| Crystal | Space group | Functional | Calculated band gap [eV] |
|---|---|---|---|
| Cs₂LiAsO₄ | No. 36 | DD-r²SCANH with spin-orbit coupling | 7.96 |
| magnesium titanium oxide (MgTiO₂) | No. 160 | r²SCANh | 1.61 |